{"formula": "monoclinic ZrTiPd2Si4", "sg": "Pm, no. 6", "case": "biaxial ε∥ = +2%, (100) plane", "xc": "PET-OMAD-S (machine-learned potential)", "E(ε) − E(0) [meV atom⁻¹]": 4.762, "mean in-plane stress σ∥ (positive = tensile) [GPa]": 2.182}
{"formula": "cubic Ta3NbC4", "sg": "Pm-3m, no. 221", "xc": "MACE-MPA-0 (machine-learned potential)", "longitudinal sound velocity vl (polycrystalline) [km/s]": 7.187, "isotropic aggregate VS [km/s]": 4.059, "ΘD (elastic) [K]": 600.1}
{"formula": "orthorhombic Ag2PbGeO4", "sg": "Ama2, no. 40", "xc": "GGA-PBEsol", "hole effective mass (harmonic mean over directions) [mₑ]": 2.543}
{"formula": "cubic TiNbCl6", "sg": "Fm-3m, no. 225", "xc": "SevenNet-0 (machine-learned potential)", "cell volume per atom [Å³/atom]": 28.8}